[r2SCAN meta-GGA] rhombohedral Sc8PTe3Se3 (R-3m, #166): imaginary dielectric function ε2 (interband only) at 3 eV = 6.2, imaginary dielectric function ε2 (interband only) at 5 eV = 6.9
[r2SCAN meta-GGA] cubic Sr3Ir4Al4 (I-43m, #217): imaginary dielectric function ε2 (interband only) at 0.5 eV = 68, imaginary dielectric function ε2 (interband only) at 0.75 eV = 58, imaginary dielectric function ε2 (interband only) at 1 eV = 33, imaginary dielectric function ε2 (interband only) at 1.25 eV = 22, imaginary dielectric function ε2 (interband only) at 1.5 eV = 16, imaginary dielectric function ε2 (interband only) at 2 eV = 7.7
[r2SCAN meta-GGA] hexagonal YNi4Ga6 (P-6m2, #187): imaginary dielectric function ε2 (interband only) at 0.5 eV = 72, imaginary dielectric function ε2 (interband only) at 0.75 eV = 53, imaginary dielectric function ε2 (interband only) at 1 eV = 43, imaginary dielectric function ε2 (interband only) at 1.25 eV = 27, imaginary dielectric function ε2 (interband only) at 1.5 eV = 27, imaginary dielectric function ε2 (interband only) at 2 eV = 20
[r2SCAN meta-GGA] rhombohedral Ni3Ge2S2 (R-3m, #166): imaginary dielectric function ε2 (interband only) at 3 eV = 15, imaginary dielectric function ε2 (interband only) at 5 eV = 8.3
[r2SCAN meta-GGA] cubic BaPdGa (P213, #198): imaginary dielectric function ε2 (interband only) at 0.5 eV = 37, imaginary dielectric function ε2 (interband only) at 0.75 eV = 17, imaginary dielectric function ε2 (interband only) at 1 eV = 12, imaginary dielectric function ε2 (interband only) at 1.25 eV = 15, imaginary dielectric function ε2 (interband only) at 1.5 eV = 14, imaginary dielectric function ε2 (interband only) at 2 eV = 21
[r2SCAN meta-GGA] tetragonal YPd6In (P4/mmm, #123): imaginary dielectric function ε2 (interband only) at 3 eV = 16, imaginary dielectric function ε2 (interband only) at 5 eV = 7.0
[r2SCAN meta-GGA] In2Rh2O7 (Fd-3m): imaginary dielectric function ε2 (interband only) at 3 eV = 2.1, imaginary dielectric function ε2 (interband only) at 5 eV = 7.1
[r2SCAN meta-GGA] orthorhombic Ca5MgZn6 (Immm, #71): imaginary dielectric function ε2 (interband only) at 3 eV = 6.0, imaginary dielectric function ε2 (interband only) at 5 eV = 4.2
[r2SCAN meta-GGA] orthorhombic TaNi2Cu (Pmmn, #59): imaginary dielectric function ε2 (interband only) at 3 eV = 21, imaginary dielectric function ε2 (interband only) at 5 eV = 11
[r2SCAN meta-GGA] orthorhombic Ta5Ga13 (Cmmm, #65): imaginary dielectric function ε2 (interband only) at 0.5 eV = 22, imaginary dielectric function ε2 (interband only) at 0.75 eV = 17, imaginary dielectric function ε2 (interband only) at 1 eV = 19, imaginary dielectric function ε2 (interband only) at 1.25 eV = 16, imaginary dielectric function ε2 (interband only) at 1.5 eV = 17, imaginary dielectric function ε2 (interband only) at 2 eV = 21
[r2SCAN meta-GGA] Sc4Rh2Ga (R-3m): imaginary dielectric function ε2 (interband only) at 0.5 eV = 52, imaginary dielectric function ε2 (interband only) at 0.75 eV = 47, imaginary dielectric function ε2 (interband only) at 1 eV = 34, imaginary dielectric function ε2 (interband only) at 1.25 eV = 29, imaginary dielectric function ε2 (interband only) at 1.5 eV = 20, imaginary dielectric function ε2 (interband only) at 2 eV = 15
[r2SCAN meta-GGA] tetragonal SrCa4Pd5 (P4/mmm, #123): imaginary dielectric function ε2 (interband only) at 3 eV = 5.4, imaginary dielectric function ε2 (interband only) at 5 eV = 3.6
[r2SCAN meta-GGA] Y5SiS4 (I4/m): imaginary dielectric function ε2 (interband only) at 0.5 eV = 22, imaginary dielectric function ε2 (interband only) at 0.75 eV = 7.2, imaginary dielectric function ε2 (interband only) at 1 eV = 3.3, imaginary dielectric function ε2 (interband only) at 1.25 eV = 1.8, imaginary dielectric function ε2 (interband only) at 1.5 eV = 1.2, imaginary dielectric function ε2 (interband only) at 2 eV = 3.3
[r2SCAN meta-GGA] tetragonal Zr3Fe2Ir (P4/mmm, #123): imaginary dielectric function ε2 (interband only) at 3 eV = 17, imaginary dielectric function ε2 (interband only) at 5 eV = 14
[r2SCAN meta-GGA] orthorhombic ScMgZr6 (Amm2, #38): imaginary dielectric function ε2 (interband only) at 3 eV = 15, imaginary dielectric function ε2 (interband only) at 5 eV = 6.2
[r2SCAN meta-GGA] hexagonal Pt2HfGa (P63/mmc, #194): imaginary dielectric function ε2 (interband only) at 3 eV = 13, imaginary dielectric function ε2 (interband only) at 5 eV = 9.8
[r2SCAN meta-GGA] tetragonal ScPt6Al (P4/mmm, #123): imaginary dielectric function ε2 (interband only) at 0.5 eV = 13, imaginary dielectric function ε2 (interband only) at 0.75 eV = 26, imaginary dielectric function ε2 (interband only) at 1 eV = 36, imaginary dielectric function ε2 (interband only) at 1.25 eV = 37, imaginary dielectric function ε2 (interband only) at 1.5 eV = 26, imaginary dielectric function ε2 (interband only) at 2 eV = 29
[r2SCAN meta-GGA] monoclinic RhRuSe4 (P21/c, #14): imaginary dielectric function ε2 (interband only) at 0.5 eV = 32, imaginary dielectric function ε2 (interband only) at 0.75 eV = 19, imaginary dielectric function ε2 (interband only) at 1 eV = 8.9, imaginary dielectric function ε2 (interband only) at 1.25 eV = 5.7, imaginary dielectric function ε2 (interband only) at 1.5 eV = 3.5, imaginary dielectric function ε2 (interband only) at 2 eV = 14
[r2SCAN meta-GGA] orthorhombic MgHfZn3 (Cmcm, #63): imaginary dielectric function ε2 (interband only) at 3 eV = 14, imaginary dielectric function ε2 (interband only) at 5 eV = 7.1
[r2SCAN meta-GGA] tetragonal NbPd3Pt4 (I4/mmm, #139): imaginary dielectric function ε2 (interband only) at 3 eV = 20, imaginary dielectric function ε2 (interband only) at 5 eV = 5.1
[r2SCAN meta-GGA] monoclinic Mg8RhAu2 (C2/m, #12): imaginary dielectric function ε2 (interband only) at 0.5 eV = 94, imaginary dielectric function ε2 (interband only) at 0.75 eV = 58, imaginary dielectric function ε2 (interband only) at 1 eV = 38, imaginary dielectric function ε2 (interband only) at 1.25 eV = 22, imaginary dielectric function ε2 (interband only) at 1.5 eV = 14, imaginary dielectric function ε2 (interband only) at 2 eV = 15
[r2SCAN meta-GGA] ZrCo3B (Pm-3m): imaginary dielectric function ε2 (interband only) at 3 eV = 17, imaginary dielectric function ε2 (interband only) at 5 eV = 8.8
[r2SCAN meta-GGA] tetragonal HfZn2In (P4/mmm, #123): imaginary dielectric function ε2 (interband only) at 0.5 eV = 17, imaginary dielectric function ε2 (interband only) at 0.75 eV = 18, imaginary dielectric function ε2 (interband only) at 1 eV = 18, imaginary dielectric function ε2 (interband only) at 1.25 eV = 19, imaginary dielectric function ε2 (interband only) at 1.5 eV = 17, imaginary dielectric function ε2 (interband only) at 2 eV = 23
[r2SCAN meta-GGA] tetragonal Ta2Ni2Pt (P4/mbm, #127): imaginary dielectric function ε2 (interband only) at 0.5 eV = 37, imaginary dielectric function ε2 (interband only) at 0.75 eV = 26, imaginary dielectric function ε2 (interband only) at 1 eV = 24, imaginary dielectric function ε2 (interband only) at 1.25 eV = 24, imaginary dielectric function ε2 (interband only) at 1.5 eV = 19, imaginary dielectric function ε2 (interband only) at 2 eV = 19